monoclinic RbInSe2 (C2/c) by r2SCAN + spin-orbit coupling -> valence-band spin splitting 0.00 meV, spin-splitting coefficient α_VB 0.00 eV Å, spin-orbit-induced spin splitting in the conduction band 0.00 meV, k-linear conduction-band spin-splitting coefficient 0.00 eV Å